Calculated properties

Formula; Symmetry; Case; Functional; Remark; ΔE_sub [eV]
CSi3; R3m, rhombohedral; phosphorus substitutional on silicon (next to 3 C), 1-in-21 replacement; PBE+D3; doubtful: it includes the strain energy of another functional's geometry; 1.0
ordered MoS1.25Te0.75; P3m1, trigonal; phosphorus substitutional on sulfur (site 1 of 5), 1-in-20 replacement; MACE-MPA-0+D3(BJ) (machine-learned potential); -; 1.5
AlBSb2; P-4m2, tetragonal; germanium substitutional on boron, 1-in-8 replacement; DFT-PBEsol; -; -0.7
C15 ZrMo2; Fd-3m; W substituting for Zr, 1 in 8; DFT (LDA); doubtful: it includes the strain energy of another functional's geometry; 1.7
Hf4CoIr3Sb4; P-43m, cubic; bismuth substitutional on antimony, 1-in-8 replacement; DFT-PBEsol; -; 1.0
NbWGeSi3; Pm, monoclinic; gallium substitutional on silicon (next to 4 Ge, 3 Nb, 1 Si and 2 W), 1-in-12 replacement; DFT-PBEsol; -; 0.7
WMoSe3Te; P3m1; Bi substituting for W, 1 in 4; DFT (LDA); doubtful: it includes the strain energy of another functional's geometry; 4.2
NbP; I41md; Hf substituting for Nb, 1 in 18; PET-OMat-S (machine-learned potential); -; -0.4
MgZn2Te3; Imm2, orthorhombic; indium substitutional on zinc, 1-in-10 replacement; PET-OMat-S (machine-learned potential); -; 0.7
TiTaCN; R3m, rhombohedral; vanadium substitutional on titanium, 1-in-13 replacement; DFT-PBEsol; -; 1.4
WMoS2Te2; P-6m2, hexagonal; aluminum substitutional on molybdenum, 1-in-4 replacement; DFT (LDA); doubtful: it includes the strain energy of another functional's geometry; 2.1
YB2C2; P4/mbm, tetragonal; tantalum substitutional on yttrium, 1-in-8 replacement; LAK; doubtful: it includes the strain energy of another functional's geometry; 3.8
argutite (GeO2); -; gallium substitutional on germanium, 1-in-8 replacement; DFT (LDA); -; 1.4
ordered Ge0.375Si0.625; P1, triclinic; phosphorus substitutional on silicon (site 5 of 5), 1-in-20 replacement; DFT-PBEsol; -; 0.2
ordered Ta0.25Nb0.75N; P-6m2, hexagonal; boron substitutional on nitrogen (next to 6 Nb), 1-in-16 replacement; PET-OMat-S (machine-learned potential); -; 2.5
wurtzite-derived MgGeN2; -; copper substitutional on magnesium, 1-in-8 replacement; SevenNet-0 (machine-learned potential); -; 3.3
Hg2ZnTe3; C2, monoclinic; cadmium substitutional on mercury, 1-in-8 replacement; DFT (r2SCAN); -; -0.5
ordered Sc0.6Al0.4N; R-3m, rhombohedral; gallium substitutional on aluminum, 1-in-8 replacement; SevenNet-0 (machine-learned potential); -; 2.1
ε-CoSi; -; platinum substitutional on cobalt, 1-in-16 replacement; MS2; doubtful: it includes the strain energy of another functional's geometry; 0.6
ordered Al0.25In0.75N; P-43m, cubic; iron substitutional on aluminum, 1-in-4 replacement; SevenNet-l3i5 (machine-learned potential); -; 3.8
Cs2AgSbCl6; I4/mmm; Br substituting for Cl, 1 in 18; PET-OMat-S+D3(BJ) (machine-learned potential); -; 0.4
CaCuO2; P4/mmm, tetragonal; bismuth substitutional on copper, 1-in-8 replacement; PBE+D3(BJ); doubtful: it includes the strain energy of another functional's geometry; 0.5
MgAgSb; I-4m2; Se substituting for Sb, under +1.2% of biaxial strain in the (001) plane, 1 in 8; r2SCAN+rVV10; doubtful: it includes the strain energy of another functional's geometry; 0.0
YPdAl; P31m, trigonal; cobalt substitutional on palladium (9-fold site), 1-in-9 replacement; DFT-PBE; doubtful: it includes the strain energy of another functional's geometry; 1.5